HSE06 gives ScZnPO (R-3m) a computed band-gap energy of 1.4 eV.